First-principles data

formula, case, method, remark, result
the Wulff shape of polar orthorhombic (Pca21) Hf0.5Zr0.5O2, "polar axis c, with water at a chemical potential of -1.0 eV from a free molecule's energy at 0 K, built from the faces (001), (010), (011), (100), (101), (110), (111)", r2SCAN+rVV10, not checked against measurements, area share of the (111) faces 29 %; area share of the (100) faces 6 %; area share of the (010) faces 7 %; area share of the (001) faces 16 %; area share of the (110) faces 30 %; area share of the (011) faces 6 %
Wulff shape of cubic P-43m HfO2, "bare, built from the faces (111)", r2SCAN+rVV10, not checked against measurements; rests on films that keep their phase only while their symmetry is held, area share of the (111) faces 100 %